{"formula": "Ca2La2Sb2N", "sg": "No. 139", "xc": "r2SCAN+rVV10", "average partial charge on calcium by Bader partitioning [e]": 1.36, "average partial charge on lanthanum by Bader partitioning [e]": 1.53, "average partial charge on antimony by Bader partitioning [e]": -1.93, "average partial charge on nitrogen by Bader partitioning [e]": -1.91}
{"formula": "Ba3RhZn3", "sg": "C2/m", "xc": "DFT-r2SCAN", "average partial charge on barium by Bader partitioning [e]": 1.05, "average partial charge on rhodium by Bader partitioning [e]": -1.21, "average partial charge on zinc by Bader partitioning [e]": -0.65}
{"formula": "InNb(PO4)2", "sg": "No. 12", "xc": "DFT-r2SCAN", "average partial charge on indium by Bader partitioning [e]": 0.94, "average partial charge on niobium by Bader partitioning [e]": 3.02, "average partial charge on phosphorus by Bader partitioning [e]": 3.88, "average partial charge on oxygen by Bader partitioning [e]": -1.47}
{"formula": "Ag8Zn2Sn", "sg": "No. 10", "xc": "DFT-r2SCAN", "average partial charge on silver by Bader partitioning [e]": -0.10, "average partial charge on zinc by Bader partitioning [e]": 0.27, "average partial charge on tin by Bader partitioning [e]": 0.26}
{"formula": "α-B2O3", "sg": "P3121", "xc": "DFT-r2SCAN", "average partial charge on boron by Bader partitioning [e]": 2.45, "average partial charge on oxygen by Bader partitioning [e]": -1.63}
{"formula": "ZrV3C", "sg": "Pnma", "xc": "DFT-r2SCAN", "average partial charge on zirconium by Bader partitioning [e]": 1.11, "average partial charge on vanadium by Bader partitioning [e]": 0.28, "average partial charge on carbon by Bader partitioning [e]": -1.93}
{"formula": "CrRhAs2", "sg": "No. 26", "xc": "DFT-r2SCAN", "average partial charge on chromium by Bader partitioning [e]": 0.93, "average partial charge on rhodium by Bader partitioning [e]": -0.11, "average partial charge on arsenic by Bader partitioning [e]": -0.41}
{"formula": "Ni15Zn4Ge", "sg": "No. 123", "xc": "DFT-r2SCAN", "average partial charge on nickel by Bader partitioning [e]": -0.10, "average partial charge on zinc by Bader partitioning [e]": 0.32, "average partial charge on germanium by Bader partitioning [e]": 0.22}
{"formula": "Ag4GaAl2", "sg": "No. 156", "xc": "DFT-r2SCAN", "average partial charge on silver by Bader partitioning [e]": -0.42, "average partial charge on gallium by Bader partitioning [e]": 0.13, "average partial charge on aluminum by Bader partitioning [e]": 0.77}
{"formula": "GdCBr", "sg": "No. 12", "xc": "r2SCAN+rVV10", "average partial charge on gadolinium by Bader partitioning [e]": 1.80, "average partial charge on carbon by Bader partitioning [e]": -1.09, "average partial charge on bromine by Bader partitioning [e]": -0.71}
{"formula": "La3Pd3Au2", "sg": "No. 189", "xc": "DFT-r2SCAN", "average partial charge on lanthanum by Bader partitioning [e]": 1.56, "average partial charge on palladium by Bader partitioning [e]": -0.80, "average partial charge on gold by Bader partitioning [e]": -1.13}
{"formula": "Ti3AuC", "sg": "P21/m", "xc": "DFT-r2SCAN", "average partial charge on titanium by Bader partitioning [e]": 1.23, "average partial charge on gold by Bader partitioning [e]": -1.52, "average partial charge on carbon by Bader partitioning [e]": -2.16}